First-principles data

Fe20Al3B6 in #225
functional: G0W0@PBEsol
G0W0/PBEsol hot-electron lifetime at 2 eV: 3.1 fs
inelastic mean free path λ for electrons at 2 eV from one-shot GW with a PBEsol starting point: 0.6 nm
inelastic mean free path λ for electrons at 5 eV from one-shot GW with a PBEsol starting point: 0.4 nm
quasihole lifetime at 2 eV from one-shot GW on top of PBEsol: 2.9 fs
hole inelastic mean free path at 2 eV (G0W0 on top of PBEsol): 0.2 nm
majority/minority spin ratio of the hot-electron mean free path at 2 eV from one-shot GW on top of PBEsol: 7.2

LiNi2Si in #225, start: PBEsol
functional: G0W0@PBEsol
G0W0/PBEsol hot-electron lifetime at 2 eV: 5.2 fs
inelastic mean free path λ for electrons at 2 eV from one-shot GW with a PBEsol starting point: 5.0 nm
quasihole lifetime at 2 eV from one-shot GW on top of PBEsol: 3.6 fs
hole inelastic mean free path at 2 eV (G0W0 on top of PBEsol): 0.6 nm
inelastic mean free path λ for electrons at 5 eV from one-shot GW with a PBEsol starting point: 1.9 nm

L10 PdZn, start: PBEsol
functional: G0W0@PBEsol
G0W0/PBEsol hot-electron lifetime at 2 eV: 11.0 fs
inelastic mean free path λ for electrons at 2 eV from one-shot GW with a PBEsol starting point: 15.1 nm
quasihole lifetime at 2 eV from one-shot GW on top of PBEsol: 18.6 fs
hole inelastic mean free path at 2 eV (G0W0 on top of PBEsol): 5.4 nm
inelastic mean free path λ for electrons at 5 eV from one-shot GW with a PBEsol starting point: 3.4 nm

hcp Ru in P63/mmc, start: PBEsol
functional: G0W0@PBEsol
G0W0/PBEsol hot-electron lifetime at 2 eV: 4.4 fs
inelastic mean free path λ for electrons at 2 eV from one-shot GW with a PBEsol starting point: 2.0 nm
quasihole lifetime at 2 eV from one-shot GW on top of PBEsol: 7.3 fs
hole inelastic mean free path at 2 eV (G0W0 on top of PBEsol): 3.0 nm
inelastic mean free path λ for electrons at 5 eV from one-shot GW with a PBEsol starting point: 1.9 nm

WAl4 in #65, start: PBEsol
functional: G0W0@PBEsol
G0W0/PBEsol hot-electron lifetime at 2 eV: 5.1 fs
inelastic mean free path λ for electrons at 2 eV from one-shot GW with a PBEsol starting point: 2.74 nm
quasihole lifetime at 2 eV from one-shot GW on top of PBEsol: 3.1 fs
hole inelastic mean free path at 2 eV (G0W0 on top of PBEsol): 1.4 nm
inelastic mean free path λ for electrons at 5 eV from one-shot GW with a PBEsol starting point: 1.3 nm

BaSr in #65, start: PBEsol
functional: G0W0@PBEsol
G0W0/PBEsol hot-electron lifetime at 2 eV: 1.81 fs
inelastic mean free path λ for electrons at 2 eV from one-shot GW with a PBEsol starting point: 0.9 nm
quasihole lifetime at 2 eV from one-shot GW on top of PBEsol: 1.1 fs
hole inelastic mean free path at 2 eV (G0W0 on top of PBEsol): 0.6 nm
inelastic mean free path λ for electrons at 5 eV from one-shot GW with a PBEsol starting point: 0.3 nm

ferrite (Fe)
functional: G0W0@PBEsol
G0W0/PBEsol hot-electron lifetime at 2 eV: 4.2 fs
inelastic mean free path λ for electrons at 2 eV from one-shot GW with a PBEsol starting point: 1.3 nm
inelastic mean free path λ for electrons at 5 eV from one-shot GW with a PBEsol starting point: 1.2 nm
quasihole lifetime at 2 eV from one-shot GW on top of PBEsol: 2.7 fs
hole inelastic mean free path at 2 eV (G0W0 on top of PBEsol): 0.8 nm
majority/minority spin ratio of the hot-electron mean free path at 2 eV from one-shot GW on top of PBEsol: 10.4

TiCo7 in Fm-3m
functional: G0W0@PBEsol
G0W0/PBEsol hot-electron lifetime at 2 eV: 4.2 fs
inelastic mean free path λ for electrons at 2 eV from one-shot GW with a PBEsol starting point: 1.0 nm
inelastic mean free path λ for electrons at 5 eV from one-shot GW with a PBEsol starting point: 1.0 nm
quasihole lifetime at 2 eV from one-shot GW on top of PBEsol: 2.2 fs
hole inelastic mean free path at 2 eV (G0W0 on top of PBEsol): 0.5 nm
majority/minority spin ratio of the hot-electron mean free path at 2 eV from one-shot GW on top of PBEsol: 3.7

Au2InGa2 in #164, start: PBEsol
functional: G0W0@PBEsol
G0W0/PBEsol hot-electron lifetime at 2 eV: 11.6 fs
inelastic mean free path λ for electrons at 2 eV from one-shot GW with a PBEsol starting point: 12.1 nm
quasihole lifetime at 2 eV from one-shot GW on top of PBEsol: 10.1 fs
hole inelastic mean free path at 2 eV (G0W0 on top of PBEsol): 10.0 nm
inelastic mean free path λ for electrons at 5 eV from one-shot GW with a PBEsol starting point: 2.3 nm

Au5CdAl2 in #71, start: PBEsol
functional: G0W0@PBEsol
G0W0/PBEsol hot-electron lifetime at 2 eV: 12.2 fs
inelastic mean free path λ for electrons at 2 eV from one-shot GW with a PBEsol starting point: 11.9 nm
quasihole lifetime at 2 eV from one-shot GW on top of PBEsol: 11.3 fs
hole inelastic mean free path at 2 eV (G0W0 on top of PBEsol): 7.9 nm
inelastic mean free path λ for electrons at 5 eV from one-shot GW with a PBEsol starting point: 2.9 nm

L21 Ni2FeGa
functional: G0W0@PBEsol
G0W0/PBEsol hot-electron lifetime at 2 eV: 2.4 fs
inelastic mean free path λ for electrons at 2 eV from one-shot GW with a PBEsol starting point: 2.4 nm
inelastic mean free path λ for electrons at 5 eV from one-shot GW with a PBEsol starting point: 1.3 nm
quasihole lifetime at 2 eV from one-shot GW on top of PBEsol: 2.5 fs
hole inelastic mean free path at 2 eV (G0W0 on top of PBEsol): 0.3 nm
majority/minority spin ratio of the hot-electron mean free path at 2 eV from one-shot GW on top of PBEsol: 5.8

Zr2AsSe in R3m, start: PBEsol
functional: G0W0@PBEsol
G0W0/PBEsol hot-electron lifetime at 2 eV: 4.0 fs
inelastic mean free path λ for electrons at 2 eV from one-shot GW with a PBEsol starting point: 1.2 nm
quasihole lifetime at 2 eV from one-shot GW on top of PBEsol: 5.8 fs
hole inelastic mean free path at 2 eV (G0W0 on top of PBEsol): 2.6 nm
inelastic mean free path λ for electrons at 5 eV from one-shot GW with a PBEsol starting point: 0.6 nm